First-principles data

Cr substituting for Ta in 1T-TaS2 (25% Cr-doped) was studied in optB88-vdW, where its density of electronic states g(E) within roughly 0.4 eV on either side of the Fermi level equals 0.362 states/eV per atom, its spin polarisation of the electronic states near the Fermi level equals -12.46 %, its total magnetic moment per cell equals 2.462 Bohr magnetons and its largest local spin magnetic moment μ_spin equals 2.615 Bohr magnetons.
Within TASK, Au substituting for Nb (11-fold site) in Nb5Si3 (I4/mcm, no. 140) (5% Au-doped) is found to have a density of electronic states g(E) within roughly 0.4 eV on either side of the Fermi level of 0.365 states/eV per atom.
Within DFT (r2SCAN), CeSi2 (I41/amd, no. 141) is found to have a density of electronic states g(E) within roughly 0.4 eV on either side of the Fermi level of 1.929 states/eV per atom.
Br substituting for Se (site 1 of 4) in HfSeTe (P3m1) (1 in 16) was studied in r2SCAN+D3(BJ), where its density of electronic states g(E) within roughly 0.4 eV on either side of the Fermi level equals 0.235 states/eV per atom.
Within MS2, a neutral vacant Na site in NaAlSi (P4/nmm, no. 129) (24-site supercell) (remark: doubtful) is found to have a density of electronic states g(E) within roughly 0.4 eV on either side of the Fermi level of 0.170 states/eV per atom.
Within MGGAC, HfMoNi6 (P-6m2, no. 187) is found to have a density of electronic states g(E) within roughly 0.4 eV on either side of the Fermi level of 0.695 states/eV per atom.
Within hybrid DFT (HSE06), V11Fe (C2/m) is found to have a density of electronic states g(E) within roughly 0.4 eV on either side of the Fermi level of 1.038 states/eV per atom.
Pt3Si (Pnma, no. 62) was studied in MS0, where its density of electronic states g(E) within roughly 0.4 eV on either side of the Fermi level equals 0.326 states/eV per atom.
Neutral Au on the As site in SrAu4As2 (P42/mnm, no. 136) (28-site supercell) was studied in hybrid DFT (HSE06), where its density of electronic states g(E) within roughly 0.4 eV on either side of the Fermi level equals 0.202 states/eV per atom.
Sc5Te8 (C2/m, no. 12) was studied in MS1, where its density of electronic states g(E) within roughly 0.4 eV on either side of the Fermi level equals 0.286 states/eV per atom.
Fe2RhPd (P4/mmm, no. 123) was studied in DFT (r2SCAN), where its density of electronic states g(E) within roughly 0.4 eV on either side of the Fermi level equals 0.566 states/eV per atom and its largest local spin magnetic moment μ_spin equals 3.238 Bohr magnetons.
Pb substituting for Ta (next to 6 C) in TaNbCN (P3m1, no. 156) (1/12 substitution) was studied in r2SCAN+rVV10, where its density of electronic states g(E) within roughly 0.4 eV on either side of the Fermi level equals 0.350 states/eV per atom.
Within DFT (LDA), neutral Rh on the La site in CaLaRh2 (P4/mmm, no. 123) (32-site supercell) is found to have a density of electronic states g(E) within roughly 0.4 eV on either side of the Fermi level of 0.615 states/eV per atom.
Within DFT (LDA), Mn4Co8Zn3In (Pm-3m, no. 221) is found to have a density of electronic states g(E) within roughly 0.4 eV on either side of the Fermi level of 1.083 states/eV per atom, a spin polarisation of the electronic states near the Fermi level of 51.14 %, a VRH shear modulus G of 78.56 GPa, a VRH-averaged elastic modulus E of 211.5 GPa, a Γ-point frequency of the computational cell's topmost phonon branch of 313.7 cm^-1 and a largest local spin magnetic moment μ_spin of 2.462 Bohr magnetons.
Neutral Hf on the Ta site in Hf2TaS5Te (P3m1, no. 156) (36-site supercell) was studied in HSE06+D3(BJ) (remark: doubtful), where its density of electronic states g(E) within roughly 0.4 eV on either side of the Fermi level equals 0.236 states/eV per atom.
Hf6Ta2Si2GeC (C2, no. 5) was studied in hybrid DFT (HSE06), where its density of electronic states g(E) within roughly 0.4 eV on either side of the Fermi level equals 0.313 states/eV per atom and its formation energy referenced to the Aem2 phases of Hf3TaSiGe and Hf3TaSiC equals 53.26 meV atom⁻¹.
Within r2SCAN+SOC, Ga substituting for Au (next to 4 In and 4 Sb) in Au3In3BiSb2 (P3m1, no. 156) (1/12 substitution) (remark: doubtful) is found to have a density of electronic states g(E) within roughly 0.4 eV on either side of the Fermi level of 0.360 states/eV per atom.
Within DFT (LDA), Ba2Ag4SbAs3 (C222, no. 21) is found to have a density of electronic states g(E) within roughly 0.4 eV on either side of the Fermi level of 0.303 states/eV per atom.
A neutral vacant Mn site in BaCaMn2O5 (P4/mmm, no. 123) (36-site supercell) was studied in r2SCAN+rVV10 (remark: not the ground state), where its density of electronic states g(E) within roughly 0.4 eV on either side of the Fermi level equals 0.129 states/eV per atom, its spin polarisation of the electronic states near the Fermi level equals 99.91 %, its total magnetic moment per cell equals 25 Bohr magnetons and its largest local spin magnetic moment μ_spin equals 3.509 Bohr magnetons.
Within DFT (r2SCAN), Sb substituting for Ca in CaCu2O3 (Pmmn, no. 59) (1/8 substitution) is found to have a density of electronic states g(E) within roughly 0.4 eV on either side of the Fermi level of 0.297 states/eV per atom.
Within DFT (PBEsol), a neutral H interstitial in Ag5Cu6Al (Cm, no. 8) (36-site supercell) is found to have a density of electronic states g(E) within roughly 0.4 eV on either side of the Fermi level of 0.272 states/eV per atom.
Within DFT (PBEsol), ordered Zr0.8Ti0.2C (C2/m, no. 12) is found to have a density of electronic states g(E) within roughly 0.4 eV on either side of the Fermi level of 0.169 states/eV per atom.
A neutral Sn vacancy (site 5 of 6) in Sn3Ge3Si (Cm) (42-atom cell) was studied in optB88-vdW, where its density of electronic states g(E) within roughly 0.4 eV on either side of the Fermi level equals 0.202 states/eV per atom.
TiP4 (C2/c) was studied in MS0, where its density of electronic states g(E) within roughly 0.4 eV on either side of the Fermi level equals 0.519 states/eV per atom.
Mg substituting for Sn in Ti2Sn (P63/mmc) (1 in 12) was studied in DFT (r2SCAN), where its density of electronic states g(E) within roughly 0.4 eV on either side of the Fermi level equals 0.825 states/eV per atom.
A neutral La vacancy in SrCa2LaRu (P4/mmm) (30-atom cell) was studied in hybrid DFT (HSE06), where its density of electronic states g(E) within roughly 0.4 eV on either side of the Fermi level equals 0.716 states/eV per atom.
Within DFT (r2SCAN), HfNb2Mo3 (P4/mmm, no. 123) is found to have a density of electronic states g(E) within roughly 0.4 eV on either side of the Fermi level of 1.015 states/eV per atom.
KFeAs (P4/nmm, no. 129) was studied in vdW-DF2, where its density of electronic states g(E) within roughly 0.4 eV on either side of the Fermi level equals 0.822 states/eV per atom, its spin polarisation of the electronic states near the Fermi level equals -36.94 % and its largest local spin magnetic moment μ_spin equals 0.544 Bohr magnetons.
A neutral Ca-on-La antisite (site 1 of 2) in CaLa4Ag5 (P4/mmm) (40-atom cell) was studied in r2SCAN+SOC, where its density of electronic states g(E) within roughly 0.4 eV on either side of the Fermi level equals 0.851 states/eV per atom.
Within r2SCAN+rVV10+SOC, neutral Sb on the Ca site in Ca2Pd4InSb3 (P-4m2, no. 115) (30-site supercell) is found to have a density of electronic states g(E) within roughly 0.4 eV on either side of the Fermi level of 0.439 states/eV per atom.
Within DFT (PBEsol), a neutral Sc-on-Sb antisite in Sc4SbS3 (P63/mmc) (48-atom cell) is found to have a density of electronic states g(E) within roughly 0.4 eV on either side of the Fermi level of 0.527 states/eV per atom.
A neutral B interstitial in MgPd7Sb2As2 (C2/m, no. 12) (48-site supercell) was studied in r2SCAN+SOC, where its density of electronic states g(E) within roughly 0.4 eV on either side of the Fermi level equals 0.398 states/eV per atom.